First-principles data

MoO2I2* dissociation to MoOI2* + O* on H/Mo(110) with 10.7 H atoms/nm², surface cell area 1.12 nm² / harmonic transition-state theory on optB88-vdW//rev-vdW-DF2 (remark: the same calculation in rev-vdW-DF2 missed its lab check on clean surfaces' barriers; it may split as it lands; may be too fast, as any rise to the separated fragments isn't counted) / log10 of the forward rate constant in s⁻¹ at 200 °C 10.4 / log10 of the forward rate constant in s⁻¹ at 300 °C 10.8 / log10 of the forward rate constant in s⁻¹ at 400 °C 11.1
OH⁻ attack, with N(CH3)4⁺, on the Si-Si bond of SiF-Si in water, at a corner site of a ten-atom Si cluster capped with H that models a Si(111) surface, 3 more waters included explicitly, 1 mol dm⁻³ etchant with its components already associated, proceeds associatively / ωB97M-V/C-PCM//B3LYP-D4 (remark: this method missed its lab check; the change with temperature is unreliable) / lg(k/s⁻¹) per bond from Eyring theory at 80 °C and c(preassociated etchant) = 1 mol/L 5.2
orthorhombic Pca2_1 HfO2 with Al and Y on 3.12% and 3.12% of the cation sites and compensating V_O on 1.56% of the O sites, zero stress, single Hf30AlYO63 SQS, single domain, axis 1 ∥ long axis, axis 3 ∥ P (fluorite reference) / DFT-r2SCAN (remark: not checked against measurements) / C44 87 GPa / C55 75 GPa / C66 119 GPa
bare anatase TiO2(101), intact adsorbed EtOH, coverage 0.86 per nm² / r2SCAN on r2SCAN+rVV10 geometries / adsorbate-induced vacuum level shift relative to the adsorbate-free surface -0.66 eV
wurtzite aluminum nitride, complex formed by gallium replacing aluminum and zirconium replacing aluminum (Ga_Al–Zr_Al), charge 0, spin 1/2, about Cs symmetry, nucleus: Al with 4 N at 1.87 to 1.93 Å, 2.93 Å from the atom with the most spin, mean of 2 alike / PBEsol on HSE06 geometries / ²⁷Al quadrupolar coupling constant -4.17 MHz / integrated spin magnetization in the atom's Voronoi volume 0.026 electrons
initially bare 4H-SiC(11-20) after adsorption of 18.6 Cl per nm², 1.07 nm² surface cell / r2SCAN+rVV10 (remark: a rebuilt layer, which a real surface needn't reach; this method missed its lab check on level shifts) / change in the vacuum level from the unmodified surface, with potentials aligned deep in the slab -0.09 eV
RuH3(O)F + SiH4 → RuH4(O) + SiH3F (gas-phase ligand exchange) / ωB97X-D3(BJ) / r(Ru–H) for the bond formed in the first product 1.58 angstrom / Ru–H Mayer bond order in the first product (new bond) 0.90 / Hirshfeld stockholder charge on the first product's ruthenium atom 0.48 e / Si-F distance (new bond, second product) 1.61 angstrom / MBO(Si–F) for the new bond in the second product 1.06 / Hirshfeld charge at the Si center of the second product 0.43 e
wurtzite GaN (space group P63mc), Be on Ga's site, charge -1, C3v symmetry, local vibrational mode: the 2nd highest of 2, in a phonon gap / RPBE at r2SCAN's lattice (remark: its lab check passed, but had no case like this) / harmonic vibrational frequency 461 cm⁻¹